formula & theory & energy relative to the starting structure [eV] \\
\hline
Si: the Si(001) surface with 1 Cl, 1 F and 2 H added, structure 48e024 & r2SCAN & -2.92 \\